Simulation summary

Compound & Case & Functional & Remark & Adsorption energy (negative if bound) [eV] \\
\hline
H-covered InP(001)-2×2 & reaction InCH3(g) → InCH3* (adsorption of a growth species), one H on each dimer, 1.39 nm² cell & rev-vdW-DF2//r2SCAN+rVV10 & not checked against measurements & -0.78 \\